formula; space group; functional; result
GdBi2O4Cl; P4/mmm; r2SCAN meta-GGA; "rms displacement along one axis at 0 K (Gd) 0.032 Å; rms displacement along one axis at 0 K (Bi) 0.030 Å; rms displacement along one axis at 0 K (O) 0.056 Å; rms displacement along one axis at 0 K (Cl) 0.066 Å"
K2B2S7; C2/c; r2SCAN meta-GGA; "rms displacement along one axis at 0 K (K) 0.070 Å; rms displacement along one axis at 0 K (B) 0.062 Å; rms displacement along one axis at 0 K (S) 0.058 Å"
Na2AgF4; P2_1/c; r2SCAN meta-GGA; "rms displacement along one axis at 0 K (Na) 0.066 Å; rms displacement along one axis at 0 K (Ag) 0.042 Å; rms displacement along one axis at 0 K (F) 0.068 Å"
diamond cubic Si; Fd-3m; r2SCAN meta-GGA; rms displacement along one axis at 0 K (Si) 0.048 Å
ordered ZnSn0.5Si0.5As2; I-4; r2SCAN meta-GGA; "rms displacement along one axis at 0 K (Zn) 0.048 Å; rms displacement along one axis at 0 K (Sn) 0.038 Å; rms displacement along one axis at 0 K (Si) 0.049 Å; rms displacement along one axis at 0 K (As) 0.041 Å"
Rh2O3(II)-type In2O3; -; r2SCAN meta-GGA; "rms displacement along one axis at 0 K (In) 0.032 Å; rms displacement along one axis at 0 K (O) 0.053 Å"
PbB2O3F2; P31m; r2SCAN meta-GGA; "rms displacement along one axis at 0 K (Pb) 0.034 Å; rms displacement along one axis at 0 K (B) 0.050 Å; rms displacement along one axis at 0 K (O) 0.052 Å; rms displacement along one axis at 0 K (F) 0.058 Å"
β-V2N; P-31m; r2SCAN meta-GGA; "rms displacement along one axis at 0 K (V) 0.037 Å; rms displacement along one axis at 0 K (N) 0.048 Å"
Ca2Ga2Se2S3; P-3m1; r2SCAN+rVV10; "rms displacement along one axis at 0 K (Ca) 0.050 Å; rms displacement along one axis at 0 K (Ga) 0.045 Å; rms displacement along one axis at 0 K (Se) 0.043 Å; rms displacement along one axis at 0 K (S) 0.054 Å"
CuSO4; P21/m; r2SCAN+rVV10; "rms displacement along one axis at 0 K (Cu) 0.049 Å; rms displacement along one axis at 0 K (S) 0.046 Å; rms displacement along one axis at 0 K (O) 0.064 Å"
Ca2Bi2Se5; P-3m1; r2SCAN+rVV10; "rms displacement along one axis at 0 K (Ca) 0.051 Å; rms displacement along one axis at 0 K (Bi) 0.037 Å; rms displacement along one axis at 0 K (Se) 0.044 Å"
Mg3MoO6; R3; r2SCAN meta-GGA; "rms displacement along one axis at 0 K (Mg) 0.051 Å; rms displacement along one axis at 0 K (Mo) 0.031 Å; rms displacement along one axis at 0 K (O) 0.054 Å"
Cs2KMn(CN)6; P2_1/c; r2SCAN meta-GGA; "rms displacement along one axis at 0 K (Cs) 0.059 Å; rms displacement along one axis at 0 K (K) 0.066 Å; rms displacement along one axis at 0 K (Mn) 0.051 Å; rms displacement along one axis at 0 K (C) 0.075 Å; rms displacement along one axis at 0 K (N) 0.094 Å"
BaYTe2F; P4/mmm; r2SCAN+rVV10; "rms displacement along one axis at 0 K (Ba) 0.048 Å; rms displacement along one axis at 0 K (Y) 0.039 Å; rms displacement along one axis at 0 K (Te) 0.044 Å; rms displacement along one axis at 0 K (F) 0.074 Å"
L12 PdCu3; Pm-3m; r2SCAN meta-GGA; "rms displacement along one axis at 0 K (Pd) 0.035 Å; rms displacement along one axis at 0 K (Cu) 0.043 Å"
Sr4AsPBr2; P2/m; r2SCAN+rVV10; "rms displacement along one axis at 0 K (Sr) 0.044 Å; rms displacement along one axis at 0 K (As) 0.044 Å; rms displacement along one axis at 0 K (P) 0.054 Å; rms displacement along one axis at 0 K (Br) 0.053 Å"
Mg2Co3CrS8; R-3m; r2SCAN meta-GGA; "rms displacement along one axis at 0 K (Mg) 0.055 Å; rms displacement along one axis at 0 K (Co) 0.038 Å; rms displacement along one axis at 0 K (Cr) 0.041 Å; rms displacement along one axis at 0 K (S) 0.047 Å"
half-Heusler ScNiBi; -; r2SCAN meta-GGA; "rms displacement along one axis at 0 K (Sc) 0.045 Å; rms displacement along one axis at 0 K (Ni) 0.042 Å; rms displacement along one axis at 0 K (Bi) 0.030 Å"
vacancy-ordered double perovskite Rb2ZrCl6; -; r2SCAN+rVV10; "rms displacement along one axis at 0 K (Rb) 0.061 Å; rms displacement along one axis at 0 K (Zr) 0.044 Å; rms displacement along one axis at 0 K (Cl) 0.068 Å"
SnF4; I41/a; r2SCAN meta-GGA; "rms displacement along one axis at 0 K (Sn) 0.034 Å; rms displacement along one axis at 0 K (F) 0.058 Å"
ScGaO3; P6_3cm; r2SCAN meta-GGA; "rms displacement along one axis at 0 K (Sc) 0.040 Å; rms displacement along one axis at 0 K (Ga) 0.035 Å; rms displacement along one axis at 0 K (O) 0.052 Å"
KYW2O8; C2/c; r2SCAN meta-GGA; "rms displacement along one axis at 0 K (K) 0.061 Å; rms displacement along one axis at 0 K (Y) 0.035 Å; rms displacement along one axis at 0 K (W) 0.028 Å; rms displacement along one axis at 0 K (O) 0.057 Å"
alpha-CaAlF5; C2/c; r2SCAN meta-GGA; "rms displacement along one axis at 0 K (Ca) 0.046 Å; rms displacement along one axis at 0 K (Al) 0.044 Å; rms displacement along one axis at 0 K (F) 0.066 Å"
pucherite (BiVO4); -; r2SCAN meta-GGA; "rms displacement along one axis at 0 K (Bi) 0.035 Å; rms displacement along one axis at 0 K (V) 0.039 Å; rms displacement along one axis at 0 K (O) 0.062 Å"
ordered Cd0.5Zn0.5SnSb2; I-4; r2SCAN+rVV10; "rms displacement along one axis at 0 K (Cd) 0.047 Å; rms displacement along one axis at 0 K (Zn) 0.051 Å; rms displacement along one axis at 0 K (Sn) 0.041 Å; rms displacement along one axis at 0 K (Sb) 0.041 Å"
BaSi4O9; P-6c2; r2SCAN meta-GGA; "rms displacement along one axis at 0 K (Ba) 0.039 Å; rms displacement along one axis at 0 K (Si) 0.039 Å; rms displacement along one axis at 0 K (O) 0.055 Å"
CaPO3F·2H2O; P-1; r2SCAN+rVV10; "rms displacement along one axis at 0 K (Ca) 0.050 Å; rms displacement along one axis at 0 K (H) 0.141 Å; rms displacement along one axis at 0 K (P) 0.045 Å; rms displacement along one axis at 0 K (O) 0.068 Å; rms displacement along one axis at 0 K (F) 0.071 Å"
FeGa2S4; I-42m; r2SCAN meta-GGA; "rms displacement along one axis at 0 K (Fe) 0.048 Å; rms displacement along one axis at 0 K (Ga) 0.043 Å; rms displacement along one axis at 0 K (S) 0.051 Å"
CdI2-type HfTe2; -; r2SCAN+rVV10; "rms displacement along one axis at 0 K (Hf) 0.036 Å; rms displacement along one axis at 0 K (Te) 0.037 Å"
Gd3AlO6; Cmc2_1; r2SCAN meta-GGA; "rms displacement along one axis at 0 K (Gd) 0.030 Å; rms displacement along one axis at 0 K (Al) 0.043 Å; rms displacement along one axis at 0 K (O) 0.055 Å"
Ca2CoTiO6; P2_1/c; r2SCAN+U; "rms displacement along one axis at 0 K (Ca) 0.048 Å; rms displacement along one axis at 0 K (Co) 0.032 Å; rms displacement along one axis at 0 K (Ti) 0.039 Å; rms displacement along one axis at 0 K (O) 0.056 Å"
Bi7O5F11; C2; r2SCAN meta-GGA; "rms displacement along one axis at 0 K (Bi) 0.032 Å; rms displacement along one axis at 0 K (O) 0.057 Å; rms displacement along one axis at 0 K (F) 0.071 Å"